Computed values

Calculations on orthorhombic TaNb₂VO₈ [Cmm2] with GGA-PBEsol yield a formation energy of -2.66 eV/atom.
Calculations on rock-salt AlAs with r2SCAN+D3(BJ) yield a density of states within about 0.4 eV of the Fermi level of 0.323 states/eV per atom.
Calculations on tetragonal Ni₉PtFeMn [P4mm] with GGA-PBEsol yield a magnetic moment of 1.01 μB/atom.
In experiments on Ni (Fm-3m), the bulk modulus is 177 GPa (fcc). Calculations on Ni with GGA-PBE yield a bulk modulus of 197 GPa.